Ge(100)-(2×1), with one Cl on each dimer atom, after replacing 6.3 Cl per nm² by F (1.28 nm² cell) was studied in RPBE//r2SCAN+rVV10 (remark: r2SCAN+rVV10 missed its lab check on level shifts), where its shift of the vacuum level from the unmodified surface (against the potential deep in the slab) equals 0.76 eV.
the (110) surface of rutile SnO₂, bare before adsorption, with 1.6 H per square nanometre (lateral cell area of 1.29 nm²) was studied in rev-vdW-DF2//r2SCAN+rVV10 (remark: electrons probably enter the slab's conduction band, so it's sensitive to the cell and method; sensitive to the slab's thickness), where its shift of the vacuum level from the unmodified surface (against the potential deep in the slab) equals -1.43 eV.
Within r2SCAN+rVV10, HBr/a-Al₂O₃ (coverage 0.9 nm⁻², clean starting surface) (lateral cell area of 1.11 nm²) (remark: a rebuilt layer, which a real surface needn't reach; one patch of a glass that a learned potential made) is found to have a shift of the vacuum level from the unmodified surface (against the potential deep in the slab) of 0.31 eV.
Within HSE06//r2SCAN+rVV10, GaN(101̄0) carrying 4.1 × 10¹⁴ HCl cm⁻² on a termination of one NH₂ per top Ga and one H per top N (lateral cell area of 0.99 nm²) is found to have a shift of the vacuum level from the unmodified surface (against the potential deep in the slab) of 2.52 eV.
Within HSE06//r2SCAN+rVV10, the clean In₀.₅Ga₀.₅As(110) surface after uptake of 8.2 Cl atoms/nm² (lateral cell area of 1.46 nm²) (remark: a rebuilt layer, which a real surface needn't reach; r2SCAN+rVV10 missed its lab check on level shifts; the alloy is an ordered stand-in) is found to have a shift of the vacuum level from the unmodified surface (against the potential deep in the slab) of 1.23 eV.
initially bare α-MoO3(010), after replacing 5.4 O per nm² by 2 Cl each (1.29 nm² cell) was studied in rev-vdW-DF2//r2SCAN+rVV10 (remark: a rebuilt layer, which a real surface needn't reach; the slab may be too thin), where its shift of the vacuum level from the unmodified surface (against the potential deep in the slab) equals -1.13 eV.
Within HSE06//r2SCAN+rVV10, initially bare 4H-SiC(11-20), after adsorbing 0.9 S per nm² (1.07 nm² cell) (remark: r2SCAN+rVV10 missed its lab check on level shifts) is found to have a shift of the vacuum level from the unmodified surface (against the potential deep in the slab) of 0.06 eV.
β-Si3N4(0001) with 6.0 F and 6.0 NH per nm², after adsorbing 5.3 HF per nm² (1.50 nm² cell) was studied in rev-vdW-DF2//r2SCAN+rVV10 (remark: a rebuilt layer, which a real surface needn't reach), where its shift of the vacuum level from the unmodified surface (against the potential deep in the slab) equals -0.56 eV.